| Crystal | Symmetry | System | Theory | Remark | Result |
|---|---|---|---|---|---|
| the gas-phase ligand exchange Ir(acac)(CO)2 + SiH3N(CH3)2 → Ir(N(CH3)2)(CO)2 + SiH3OC(CH3)(CHC(CH3)(O)) | - | acac: acetylacetonate | r2SCAN-D4//ωB97X-D3(BJ) | not checked against measurements; a far lower saddle may exist | transition-state enthalpy at 298 K (relative to the separated reactants, singlet path, step 1 of 2) 42.9 kJ/mol |
| covellite CuS | P6_3/mmc | r2SCAN-relaxed structure | LAK + Boltzmann transport with a constant relaxation time | the same calculation in r2SCAN missed its lab check on Hall coefficients for a constant mean free path; so anisotropic that a polycrystal's value can lie far from the mean | ordinary weak-field Hall coefficient at 295 K (negative if electron-like) (field along a) 4.02 ×10⁻¹⁰ m³/C; ordinary weak-field Hall coefficient at 295 K (negative if electron-like) (field along c) 6.59 ×10⁻¹⁰ m³/C; ordinary weak-field Hall coefficient at 295 K (negative if electron-like) (averaged over directions) 4.88 ×10⁻¹⁰ m³/C |
| the reaction cyclo[CCHCH2CHCHCHCHCH]* + O* → cyclo[CCCH2CHCHCHCHCH]* + OH* on Cu(111) | - | - | r2SCAN+rVV10//rev-vdW-DF2 | the same calculation in rev-vdW-DF2 missed its lab check | activation barrier from the separately adsorbed reactants 0.86 eV |
| Ta(NtBu)(NEt2)3 adsorbed on W(110), with half a layer of O in threefold hollows (2×1) | - | not dissociated, surface concentration 0.59E14 cm-2 | vdW-DF2 | not checked against measurements | adsorption energy (negative if bound) -0.52 eV |
| non-crystalline Al2O3 with 7.2 surface OH groups per square nanometer | - | reaction C4H12NOSi* + H2 → C4H13NOSi + H* at a full inhibitor layer of bis(dimethylamino)dimethylsilane (bound by SiMe2(NMe2)2 + H* → SiC4H12N* + C2H7N; 1.8 per nm²), at a gas pressure of 10 Pa, in a 1.11 nm² simulation cell | transition-state theory on ωB97M-V//r2SCAN+rVV10 | r2SCAN+rVV10 missed its lab check on layers' densities and losses; an unconfirmed saddle; one patch of a glass that a learned potential made; the slab has a lower form; with estimated vibrations | log10 of the net rate per site in s⁻¹, ignoring competing reactions (150 °C) -19.8; log10 of the net rate per site in s⁻¹, ignoring competing reactions (250 °C) -14.9; log10 of the net rate per site in s⁻¹, ignoring competing reactions (350 °C) -11.9; log10 of the net rate per site in s⁻¹, ignoring competing reactions (450 °C) -9.8 |
| hydroxylated monoclinic ZrO2(-111), with 4.5 bridging OH per nm² | - | reaction O-H* + HfCl4 → O-HfCl3* + HCl at a full inhibitor layer of butylphosphonic acid (bound by BuPO3H2 + OH* → PC4H10O3* + H2O; 4.5 per nm²), less one molecule per cell,, 1.33 nm² cell, gas at 10 Pa | transition-state theory on optB88-vdW//r2SCAN+rVV10 | not checked against measurements; from a constrained structure, not a true saddle; the reference layer relaxed to a lower form; the true top may be higher; with estimated vibrations | log10 of the rate constant of the reaction from the adsorbed state in s⁻¹ (250 °C) 3.7 |
| the gas-phase dissociative electron attachment e⁻ + FeF → Fe + F⁻ | - | - | B2GP-PLYP-D3(BJ)//ωB97X-D3(BJ) | not checked against measurements; a ground state's spin is unsure | thermochemical threshold energy at 0 K 1.24 eV |
| a free-standing (100) film of 6 cation layers cut from monoclinic (P21/c) Hf0.5Zr0.5O2 | - | Hf and Zr in alternate planes, with 1 HCl taken up on each face per 27 Å² cell | r2SCAN+rVV10 | not checked against measurements; sensitive to the arrangement of H; the k-mesh can miss a band edge | ionisation energy (face with the higher vacuum level) 8.28 eV; ionisation energy (face with the lower vacuum level) 8.24 eV; electron affinity (face with the higher vacuum level) 4.36 eV; electron affinity (face with the lower vacuum level) 4.32 eV; calculated band gap (counting any surface states) 3.92 eV |
| α-quartz SiO2 | P3_221 | Zn_Si, μ_tot(q = +2) = 2 μB, μ_tot(q = +1) = 1 μB | r²SCAN | it has rearranged away from the named sites; the same atoms are lower as another defect; the spin is unsure; one charge would lose its carrier to a band; such values missed their lab check | effective phonon energy (charge +2, along the +2/+1 configuration coordinate) 21 meV; relaxation energy (charge +1, from the geometry of charge +2) 1.03 eV; Huang Rhys factor (charge +1, from the geometry of charge +2) 32; effective phonon energy (charge +1, along the +2/+1 configuration coordinate) 24 meV |
| a-InGaZnO4 (cooling rate 270 K/ps) | - | O atom (of a hydroxyl; neighbours Ga at 1.93 Å (which has 4 O), Ga at 2.05 Å (5 O), In at 2.57 Å (5 O); H at 0.982 Å; 0.98 Å from the defect) at interstitial H (charge +1; as a hydroxyl; nearest metals Ga at 2.3 Å, Ga at 2.5 Å, In at 3.2 Å, Ga at 3.4 Å and In at 3.5 Å) | r²SCAN | such values missed their lab check; a learned potential made the glass; includes a lasting rearrangement of the glass; the sign means little, as η is near 1 | quadrupole coupling C_Q of ¹⁷O 5.51 MHz; field-gradient asymmetry η 0.93 |
| Nb | Im-3m | fully relaxed (001)[100] shear deformation | r²SCAN | the structure may change to another form before the highest stress | strain normal to the plane (at 17.5% shear strain) 0.1 %; strain normal to the plane (at 21% shear strain) 0.5 %; strain normal to the plane (at 24.5% shear strain) 1.1 %; strain normal to the plane (at 28% shear strain) 1.9 %; strain normal to the plane (at 29.8% shear strain) 2.1 % |
| the gas-phase reaction HCl + Si(OH)3(Si(OH)3) → SiH(OH)3 + SiCl(OH)3 | - | second reactant: a molecular model of an oxygen vacancy, which is an Si-Si bond; surface modeled: silica | ωB97X-D3(BJ) | - | activation entropy at 298 K and 1 bar (from separated reactants, singlet path) -153.7 J/(mol K); zero-point contribution to the activation enthalpy (from separated reactants, singlet path) 3.7 kJ/mol |